First-principles data

ordered W0.75Mo0.25Te0.5SeS0.5 in P3m1 by r2SCAN+rVV10 -> nearest neighbours (W–S) 2.44 Å, nearest neighbours (Mo–Se) 2.53 Å, nearest neighbours (W–Se) 2.53 Å, nearest neighbours (W–Te) 2.69 Å
IrVI6 in P-31m by r2SCAN+U+rVV10 -> computed least direct gap 0.81 eV, computed band gap with spin-orbit coupling 0.64 eV
Ba2SnSbP in P2_1/m by r2SCAN+rVV10 (remark: elastically unstable) -> density 4.86 g/cm³
BaCaZn2 in P4/mmm by r2SCAN -> interband ε2 (0.5 eV) 73, interband ε2 (0.75 eV) 63, interband ε2 (1 eV) 21, interband ε2 (1.25 eV) 13, interband ε2 (1.5 eV) 9.7, interband ε2 (2 eV) 10
BaPtAgIn in R3m by r2SCAN -> resistivity times mean free path along worst axis 40.1 ×10⁻¹⁶ Ω m²
LaPa3N6 in P2_1/m by r2SCAN -> mean Bader basin volume (La) 19.6 Å³, mean Bader basin volume (Pa) 16.3 Å³, mean Bader basin volume (N) 13.9 Å³
Ca4Ni3Zn in Pmm2 by r2SCAN -> interband ε2 (0.5 eV) 63, interband ε2 (0.75 eV) 44, interband ε2 (1 eV) 27, interband ε2 (1.25 eV) 18, interband ε2 (1.5 eV) 17, interband ε2 (2 eV) 14
TiTaAuC in R3m by r2SCAN -> width of hyperbolic range 0.00 eV, mean interband ε2 from 800 to 2500 nm 55